HSE06+D3 predicts that CO2 phase III (at p = 2 GPa) has a computed bandgap of 8.49 eV.
r2SCAN meta-GGA gives CdH12TeO9 [R3] (at 4.5 GPa) a computed bandgap of 4.77 eV.
HSE06 hybrid DFT predicts that CSi5 [C222, orthorhombic] has a computed bandgap of 0.41 eV.
GW (G0W0 from PBEsol) predicts that Pb2SbTaO6 [R-3, rhombohedral] (at p = 6 GPa) has a computed bandgap of 1.24 eV.
Experimentally, unstrained PbO2 (β, P42/mnm) has an optical gap of 1.7 eV. HSE06 hybrid DFT gives lead oxide (PbO2) [Pnma, orthorhombic] (+1.5% biaxial (010) strain at constant perpendicular cell length) (remark: doubtful) a computed bandgap of 0.37 eV.
When unstrained CdS (P63mc) is measured, the band gap is 2.42 eV (bulk). DFT (PBEsol) gives cadmium sulfide (CdS) [R3m, rhombohedral] (under uniaxial strain of +3% in the [1-100] direction, other dimensions fixed) a computed bandgap of 0.97 eV.
HSE06@PBE gives Co2Si-type Sr2Ge a computed bandgap of 0.85 eV.
HSE06 hybrid DFT predicts that intermetallic Fe3TlCd2 [P4/mmm, tetragonal] has a computed bandgap of 0.00 eV.
PBEsol+U gives intermetallic Gd2AgZn [P4/mmm, tetragonal] ((001) plane strained biaxially by +2%) a computed bandgap of 0.00 eV.
HSE06 hybrid DFT predicts that CaTiF6 [R-3m] has a computed bandgap of 6.54 eV.
HSE06 hybrid DFT predicts that Li2ZnTi3O8 [P213] (+1.6% biaxial strain in the (001) plane, other dimensions held) has a computed bandgap of 4.94 eV.
r2SCAN meta-GGA gives intermetallic La5Cd2Sn [I4/mcm, tetragonal] ((001) plane strained biaxially by -2.4%) a computed bandgap of 0.00 eV.
HSE06 hybrid DFT gives gold gallium sulfide (AuGaS2) [I-42d, tetragonal] (at the lattice parameters of AgGaS2) a computed bandgap of 1.04 eV.
r2SCAN meta-GGA predicts that SnHg2SiP4 [I-4, tetragonal] has a computed bandgap of 0.80 eV.
vdW-DF3-opt1 predicts that tungsten molybdenum rhenium selenide (W2MoReSe8) [Imm2, orthorhombic] (+3% biaxial (010) strain at constant perpendicular cell length) has a computed bandgap of 0.00 eV.
HSE06+D3(BJ) gives ordered HgSe0.75S0.25 [Cc, monoclinic] a computed bandgap of 1.93 eV.